Simulation summary

When tetragonal MnO [I4̄m2, no. 119] is calculated with DFT (PBEsol) (remark: doubtful), the density of states within about 0.4 eV of the Fermi energy is 0.070 states/eV per atom.

We ran MACE-MPA-0 (machine-learned potential) on rhombohedral Ge₂SiC [R3m, no. 160] (at 12 GPa) and found that its volume per atom is 13.9 A^3/atom.

We ran DFT (r2SCAN) on orthorhombic Ta₂VC₃ [Immm, no. 71] (-1.2% equibiaxial strain in (001)) and found that its density of states within about 0.2 eV of the Fermi energy is 0.410 states/eV per atom, its total energy per atom referenced to zero strain is 6.667 meV atom⁻¹ and its mean biaxial stress (tension positive) is -8.566 GPa.

We ran PW91 on CsCl-type LiAu (remark: doubtful) and found that its average v_F is 9.327 10⁵ m/s.